Computed values

ZnCd3In2P2N8 in P1 | r²SCAN | ΔHf: -0.26 eV atom⁻¹
Zn2ScPd3 in P4/mmm | HSE06 | density of states within about 0.2 eV of the Fermi energy: 0.243 states/eV per atom
L12-ordered Au₃Cu, +2.4% shear strain between [110] and [001] | MS1 (remark: doubtful: the k-mesh, or the interpolation on it, may be too coarse) | density of states within about 0.2 eV of the Fermi energy: 0.288 states/eV per atom | Fermi velocity averaged over the Fermi surface: 8.377 10⁵ m/s
SrCd₂F₆ in P3̄1m, No. 162 | HSE06 | density: 4.670 g/cm^3 | mean NN distance: 2.265 Å | a-axis lattice constant: 5.846 Å | cell parameter along the c axis: 5.123 Å | mean nearest-neighbour (NN) distance of cadmium for a coordination number of 6: 2.241 Å
NaBi₂TaO₆ in R3, No. 146 | HSE06 | calculated energy gap: 4.29 eV
Ba₂LaSbO₆ in Fm3̄m, No. 225 | SevenNet-l3i5+D3(BJ) (machine-learned potential) | ΔHf: -2.72 eV atom⁻¹
Rb2KNaAu4Se2S2 in Imm2 | PBEsol (remark: doubtful: the cell and its end members may not have kept one structure) | ΔE_mix vs. Amm2 RbKAu₂SeS and Amm2 RbNaAu₂SeS: 3.605 meV atom⁻¹
LaHBrI in R3m, No. 160, at 2 GPa | r²SCAN+D3(BJ) | atomic volume: 25.9 Å³/atom
ScIrGa₂ in Cmcm, No. 63, at 4.5 GPa | r²SCAN+SOC | density of states within about 0.2 eV of the Fermi energy: 0.522 states/eV per atom
MoAlO₄ in Cmmm, No. 65 | r²SCAN | ΔHf: -2.56 eV atom⁻¹
Rb2KAlF6 in P-3m1 | SevenNet-l3i5 (machine-learned potential) (remark: without LO-TO splitting) | highest phonon wavenumber at q = 0 (without LO–TO splitting): 550 cm^-1
LaY₃Se₈ in Cm, No. 8 | r²SCAN | ΔHf: -1.84 eV atom⁻¹
Sc₂MoAl₂Ga in C2/m, No. 12 | r²SCAN-L | density of states within about 0.4 eV of the Fermi energy: 0.701 states/eV per atom | ΔE_mix vs. R3̄m Sc₂MoAl₃ and R3̄m Sc₂MoGa₃: -5.708 meV atom⁻¹
ZnPd₅As in P4/mmm, No. 123, on the lattice of MgPd5As | PBEsol | density of states within about 0.2 eV of the Fermi energy: 0.444 states/eV per atom
ordered In₀.₂₅Ga₀.₂₅Al₀.₅Sb in P3m1, No. 156 | PET-MAD-S 1.6 (machine-learned potential) | elastic constant C44: 20.74 GPa | polycrystalline Poisson's ratio ν (Hill average): 0.273 | hardness (Vickers, empirical estimate): 3.890 GPa | longitudinal sound velocity vl (polycrystalline): 4.101 km s⁻¹ | aggregate shear-wave velocity VS: 2.291 km s⁻¹ | θD from elastic constants: 242.5 K
AgLi₂LaP₂ in P3̄m1, No. 164, +1.5% uniaxial strain along [0001] | LDA | ΔE vs. the undeformed cell: 1.462 meV atom⁻¹ | σ_uniaxial (tensile > 0): 1.923 GPa
InBiTe2 in R3m | LDA | calculated energy gap: 0.00 eV
Ba₂Cu₂STeSe in Cm, No. 8 | MS2 (remark: doubtful: it includes the strain energy of another functional's geometry) | ΔE_mix vs. C2/m Ba₂Cu₂SSe₂ and C2/m Ba₂Cu₂STe₂: 6.560 meV atom⁻¹
LuFe2Si2 in I4/mmm | WC | density of states within about 0.2 eV of the Fermi energy: 1.004 states/eV per atom
WNbCN in Pmma, No. 51 | PBEsol | room-temperature resistivity: 16.7 micro-ohm cm
Ga₂AlPBi₂ in I4̄m2, No. 119 | PET-MAD-S 1.6 (machine-learned potential) | GH: 29.28 GPa | E_Hill: 73.66 GPa | elastic constant C11: 91.49 GPa | elastic constant C12: 21.65 GPa | elastic constant C13: 37.66 GPa | elastic constant C33: 79.58 GPa
SnPbSi₂O₈ in Cmm2, No. 35 | LDA | hole conductivity effective mass (directional harmonic mean): 1.636 m_e
ZnGa₂Te₂Se₂ in C2, No. 5 | r²SCAN | calculated energy gap: 1.29 eV
Zn₃Ga₅ in R3̄m, No. 166 | r²SCAN | ΔHf: 0.10 eV atom⁻¹